According to PBEsol ΔSCF on r2SCAN+rVV10 geometries, a C atom (bonded to 3 H and Al; one of 2 alike) of intact adsorbed AlMe2Cl on amorphous SiO$_2$ bearing 4.1 silicon-bound CH$_3$ groups per square nanometer (at a coverage of 0.69/nm²) (remark: not checked against measurements; one small patch, and a learned potential made the glass) has a C 1s core-level shift with respect to C bound to 3 H and Al in gaseous dimethylaluminum chloride of -2.09 eV.